DFT results

MnK2Cl2F2 in I4/mmm, #139 | HSE06 | calculated energy gap 5.58 eV
C13H16N2O2S in P-1, #2 | r²SCAN+rVV10 | minimum H–N interatomic distance 1.02 Å | minimum C–H interatomic distance 1.08 Å | minimum C–O interatomic distance 1.23 Å | minimum C–N interatomic distance 1.35 Å | shortest C–C bond length 1.38 Å | minimum C–S interatomic distance 1.67 Å
FrCuCm2S4 in Cmcm, #63 | r²SCAN+rVV10 | m_e*[100] 0.37 m_e | conduction-band effective mass along b 1.2 m_e | electron effective mass along c 2.1 m_e
Al2Y6CO in Fm-3m, #225 | r2SCAN | absorptive part of the interband relative permittivity at 3 eV 11 | absorptive part of the interband relative permittivity at 5 eV 5.7